Calculated properties

[r2SCAN + SOC] AgAl5Te8 [P-42m] (remark: The undoped crystal's own electrons and holes change the coefficient by 10 μV/K or more up to 10¹⁸ per cm³ at 900 K, and the second set's often at heavier doping and lower temperature too. Those values hang on the gap, and on giving electrons and holes the same relaxation time. r2SCAN usually makes a gap too narrow. HSE06 gives these bands a gap of 1.63 eV): carrier concentration n = p in the undoped material at 600 K = 5.9e+14 cm^-3
[DFT (r2SCAN)] CsTeF6 [R-3m]: Te–F nearest-neighbor distance = 1.96 Å, Cs–F nearest-neighbor distance = 3.12 Å
[DFT (r2SCAN)] scandium(III) selenite [P63/m], absolute temperature 300 K: median mean free path of heat-carrying phonons = 11 nm, κ-weighted median phonon relaxation time = 5.9 ps
[HSE06 + SOC] Ba2ZnBiSb (barium zinc bismuth antimonide) [Cmc21], holes in the valence band: Seebeck coefficient at 900 K and a carrier concentration of 1e+18 cm⁻³ = -6 uV/K
[DD-RSH-CAM] CaZn2Sb2 [P-3m1], Sb vacancy (remark: further charges may be stable): charge-state transition level (+1/−1) referenced to the VBM = 0.37 eV, charge-state transition level (+1/−1) under the CBM = 0.21 eV, charge-state transition level (−1/−2) referenced to the VBM = 0.38 eV, charge-state transition level (−1/−2) under the CBM = 0.20 eV, charge-state transition level (−2/−3) referenced to the VBM = 0.56 eV, charge-state transition level (−2/−3) under the CBM = 0.02 eV
[r2SCAN+rVV10] LiTl3Np2S6 (lithium thallium neptunium sulfide) [C2/m]: calculated bandgap = 0.97 eV
[DFT (r2SCAN)] CsZr2As3O12 [R-3c], absolute temperature 300 K: lattice thermal conductivity along the c axis = 1.8 W/m-K
[DFT (r2SCAN)] HgK2Cl2F2 [Pbam]: magnitude of C_Q(Hg) = 17.6 MHz, max. NQR freq. (Hg) = 8.83 MHz
[GW (G0W0@r2SCAN)] CuVO4 [Imma]: calculated bandgap = 1.28 eV
[r2SCAN + SOC] TiV5Fe6 [Cmmm]: magnetocrystalline anisotropy constant = 0.051 MJ/m³, magnetocrystalline anisotropy energy = 0.0044 meV per magnetic atom, magnetic anisotropy field H_K = 0.39 T, magnetic hardness parameter κ = 0.77
[r2SCAN + SOC] Ni6Cu5Al [Immm]: magnetocrystalline anisotropy constant = 0.022 MJ/m³, magnetocrystalline anisotropy energy = 0.0030 meV per magnetic atom
[DFT (r2SCAN)] amorphous AlNbO4 on monolayer WSe2 (remark: a learned potential made the glass; this method failed its lab check): dielectric film density = 3.511 g/cm^3, high-frequency dielectric constant of the insulator = 3.348
[DFT (r2SCAN)] Pd2Te (palladium telluride) [Pnma]: redness (a*) = 2
[r2SCAN+rVV10] tetragonal BaTiO3(100)/BaCu2O2(001) junction: ideal work of separation = 2.60 J/m^2, interface dipole = 2.19 eV
[r2SCAN+U] monoclinic double perovskite FeCoLa2O6: calculated bandgap = 1.99 eV
[DFT (r2SCAN)] intermetallic Ti3Ir2Zn [P4/mmm]: iridium electric field gradient (V_zz) = -12.9 ×10²¹ V/m², asymmetry parameter η of the Ir EFG tensor = 0.00, magnitude of C_Q(Ir) = 254 MHz, max. NQR freq. (Ir) = 127 MHz